Within r2SCAN, a randomly substituted solid solution of Y1.25Gd0.75O3 in Ia-3 is found to have a formation energy of -3.81 eV atom⁻¹.
Within r²SCAN+rVV10 with HSE06 band edges, a F atom occupying a Se lattice site in cubic ordered CdTe0.75Se0.25 in P-43m is found to have a (1+/1-) thermodynamic transition level above the valence band edge of 1.24 eV and a (1+/1-) thermodynamic transition level below the conduction band edge of 0.20 eV.